Calculated properties

When a Zn atom (neighbours O at 1.91, 1.92 and 2.08 Å; nearest metal Ga at 2.82 Å; 1.88 Å from the defect) at an O vacancy (charge +1; the missing O was bonded to 1 In, 1 Ga and 1 Zn; nearest metals In at 1.7 Å, Zn at 1.9 Å, Ga at 2.7 Å, Zn at 2.9 Å and Zn at 3.6 Å) in amorphous InGaZnO4 of low density (4.75 g/cm³) is calculated with LAK on r²SCAN geometries (remark: a learned potential made the glass; this form is never the stable one in HSE06), the local s spin magnetization inside the PAW sphere is 0.051 electrons, the p contribution to the atom's net spin in its projector augmented-wave (PAW) sphere is 0.050 electrons and the d component of the site-projected spin magnetisation (PAW sphere) is 0.006 electrons.